Computed values

| formula | space group | functional | computed bandgap [eV] |
|---|---|---|---|
| AgAlI4 | I-42m | HSE06+D3 | 3.88 |